Simulation summary

According to r2SCAN+rVV10//rev-vdW-DF2, the reaction Ru(acac)2(CO)2* → Ru(acac)2(CO)* + CO* on Ru(0001) precovered with 7.5 H per nm² (1.59 nm² cell, acac: acetylacetonate) (remark: the same calculation in rev-vdW-DF2 missed its lab check on clean surfaces' barriers) has an intrinsic activation energy of the surface step, from the adsorbed reactant of 0.18 eV and a ΔE_TS relative to the clean surface (gas-phase reference for both) of 0.40 eV.
At the r2SCAN+rVV10//rev-vdW-DF2 level, splitting of chemisorbed MoOCl3 into adsorbed MoCl3 and an oxygen adatom on Si-terminated Mo3Si(110) (remark: the same calculation in rev-vdW-DF2 missed its lab check; the barrier may be too low, as DFT didn't follow the whole path) shows an intrinsic activation energy of the surface step, from the adsorbed reactant of 0.72 eV and an apparent activation barrier, referenced to the gas-phase reactant of -2.53 eV.
According to optB88-vdW//rev-vdW-DF2, the reaction Ru(dmbd)(CO)* → Ru(dmbd)* + CO* on Ru/Si-terminated CsCl-type RuSi(110) (dmbd: 2,3-dimethylbutadiene) (remark: the same calculation in rev-vdW-DF2 missed its lab check) has an intrinsic activation energy of the surface step, from the adsorbed reactant of 0.56 eV.
At the RPBE//rev-vdW-DF2 level, the reaction Rh(cod)(Cp)* → Rh(cyclo[CH2CH2CHCHCH2CHCHCH])(Cp)* + H* on Rh(111) precovered with 10.2 H per nm² (1.57 nm² cell, cod: 1,5-cyclooctadiene) (remark: the reactant is unbound in this method, so this means little) shows an intrinsic activation energy of the surface step, from the adsorbed reactant of 0.68 eV.
According to rev-vdW-DF2, splitting of Co(CH2CHCH2)(CO)* into co-products Co(CO)* and CH2CHCH2* on the (0001) face of cobalt (remark: this method missed its lab check; DFT didn't follow the whole path) has an intrinsic activation energy of the surface step, from the adsorbed reactant of 0.52 eV.
At the optB88-vdW//rev-vdW-DF2 level, the dissociation of adsorbed CF2O into adsorbed CFO and F on Cu(111) (remark: the same calculation in rev-vdW-DF2 missed its lab check) shows an intrinsic activation energy of the surface step, from the adsorbed reactant of 0.46 eV and an apparent activation barrier, referenced to the gas-phase reactant of 0.23 eV.
At the RPBE//rev-vdW-DF2 level, the reaction AlH(CH3)2* → Al(CH3)2* + H* on Al/Ni-terminated NiAl(110) precovered with 12.8 Al per nm² (0.94 nm² cell) (remark: the surface itself rearranges; the top lies below the separated reactants or products) shows an intrinsic activation energy of the surface step, from the adsorbed reactant of 0.19 eV, an apparent activation barrier, referenced to the gas-phase reactant of -0.63 eV and a ΔE_TS relative to the clean surface (gas-phase reference for both) of 0.37 eV.
At the rev-vdW-DF2 level, the surface reaction Al(CH2CHCH2)(CH3)_ads → Al(CH2CHCH2)_ads + CH3_ads at the Al/Co-terminated (110) surface of CoAl (remark: this method missed its lab check) shows an intrinsic activation energy of the surface step, from the adsorbed reactant of 0.85 eV.
According to RPBE//rev-vdW-DF2, Br ligand loss on Al/Sc-terminated Al3Sc(111) (Al(N(CH3)2)Br2* → Al(N(CH3)2)Br* + Br*) has an intrinsic activation energy of the surface step, from the adsorbed reactant of 0.06 eV and an apparent activation barrier, referenced to the gas-phase reactant of -0.74 eV.
According to optB88-vdW//rev-vdW-DF2, the reaction chain-C6* → CCCC* + C2* on Si-terminated C54-TiSi2(111) (chain-C6: a chain of bare carbon atoms) (remark: the same calculation in rev-vdW-DF2 missed its lab check; the surface itself rearranges) has an intrinsic activation energy of the surface step, from the adsorbed reactant of 0.88 eV.
According to RPBE//rev-vdW-DF2, splitting of chemisorbed SiHF into adsorbed SiH and a fluorine adatom on Si-terminated CoSi2(111) has an intrinsic activation energy of the surface step, from the adsorbed reactant of 1.04 eV.
At the rev-vdW-DF2 level, Ti(NH3)Cl(a) → Ti(NH2)Cl(a) + H(a) on TiN(100)-N/Ti (remark: this method missed its lab check) shows an intrinsic activation energy of the surface step, from the adsorbed reactant of 0.39 eV.
According to rev-vdW-DF2, the reaction CH2CHCH(CH2)O* → CH2CH(O)CHCH* + H* on Ir(111) (remark: this method missed its lab check) has an intrinsic activation energy of the surface step, from the adsorbed reactant of 0.57 eV.
According to rev-vdW-DF2, the reaction CH2CN* → CH2* + CN* on Ni/Si-terminated NiSi(111) (remark: this method missed its lab check) has an intrinsic activation energy of the surface step, from the adsorbed reactant of 1.98 eV.
According to RPBE//rev-vdW-DF2, the surface reaction RhCl(PF3)_ads → RhCl_ads + PF3_ads at the Al/Rh-terminated (110) surface of RhAl has an intrinsic activation energy of the surface step, from the adsorbed reactant of 0.78 eV.
According to rev-vdW-DF2, the reaction star-C4* → CCC* + C* on Si-terminated tetragonal MoSi2(112) (star-C4: three bare carbon atoms around a fourth) (remark: this method missed its lab check; the surface itself rearranges) has an intrinsic activation energy of the surface step, from the adsorbed reactant of 0.96 eV.